Computed values

GW (G0W0@r2SCAN) gives ordered Mg0.2Cd0.4Zn0.4Te in R3m a calculated lowest direct band-gap energy E_dir of 1.913 eV.
DFT-r2SCAN predicts that TaVN in P31m has a mass density of 11.47 g/cm³, a mean distance to the closest neighbouring atom of 2.051 angstrom, a unit-cell parameter a of 5.102 angstrom, a lattice parameter c of 4.736 angstrom and a mean distance d_avg of the 3 nearest atoms from the V site of 2.006 angstrom.
PET-OMAD-S (machine-learned potential) gives RbKAuBi in P2_1/m a frequency of the lowest Γ-point optical mode (negative values denote imaginary frequencies) of 11.40 cm⁻¹.
PET-MAD-S 1.6 (machine-learned potential) predicts that ordered RbLiSe0.5Te0.5 in P4mm has a GH of 13.12 GPa, a VRH Young's modulus of 32.80 GPa, a single-crystal elastic constant C11 of 42.89 GPa, a single-crystal elastic constant C12 of 8.82 GPa, a single-crystal elastic constant C13 of 14.83 GPa and a single-crystal elastic constant C33 of 33.96 GPa.
DFT (LDA) gives TaWC in Cm a calculated band gap Eg of 0.0 eV.
PBEsol+DMFT gives HfVB4 in Pmmm (superlattice with 1/1 periodicity) a calculated band gap Eg of 0.0 eV.
HSE06+D3 predicts that stibnite Sb2S3 (uniaxial strain ε = +1% along [001]) has a calculated lowest direct band-gap energy E_dir of 2.013 eV, an E(ε) − E(0) of 0.238 meV atom⁻¹ and an axial stress under uniaxial loading (tensile positive) of 0.327 GPa. When unstrained Sb2S3 (Pnma) is measured, the smallest direct gap is 1.72 eV (single crystal, direct, optical absorption).
rev-vdW-DF2 gives chalcopyrite LiGaSe2 a conduction-band effective mass of 0.23 m0.
DFT-r2SCAN predicts that Na2Ni3 in C2/m has a net magnetic moment μ of 0.4 μB/atom.
PET-OMat-S (machine-learned potential) gives KCaBr3 in Cmcm (-2.25% biaxial strain in the (001) plane, other dimensions held) a frequency of the lowest Γ-point optical mode (negative values denote imaginary frequencies) of 39.15 cm⁻¹.
DFT-r2SCAN predicts that La2InSi2 in Immm has an electron-phonon coupling constant λ of 0.503 and a 300 K electron mean free path of 5.021 nm.
DFT-r2SCAN gives NaCd2AlSe4 in I-4 (pressure: 2 GPa) a unit-cell parameter a of 5.901 angstrom, a lattice parameter c of 12.22 angstrom, a mass density of 4.610 g/cm³, a mean distance to the closest neighbouring atom of 2.485 angstrom and a mean distance d_avg of the 4 nearest atoms from the Na site of 2.709 angstrom.
DFT-r2SCAN predicts that Ga2GeTe in I-42d has a mass density of 5.317 g/cm³, a mean distance to the closest neighbouring atom of 2.515 angstrom, a unit-cell parameter a of 5.962 angstrom, a lattice parameter c of 11.94 angstrom and an average distance between Ge and its 4 nearest neighbours of 2.439 angstrom.
DFT-PBEsol gives Na2ThSnS4 in P2/m a transverse acoustic velocity vT in polycrystalline form of 2.285 km/s and a Debye temperature from elastic constants of 262.2 K.
DFT-r2SCAN predicts that Si5C in Cm has a unit-cell parameter a of 6.233 angstrom, a cell length b of 3.597 angstrom, a lattice parameter c of 8.976 angstrom, a mass density of 2.515 g/cm³, a mean distance to the closest neighbouring atom of 2.130 angstrom and an average distance between C and its 4 nearest neighbours of 2.092 angstrom.
SevenNet-0 (machine-learned potential) predicts that Sr2LuBiO6 in C2/m has an atomic volume of 15 A^3/atom.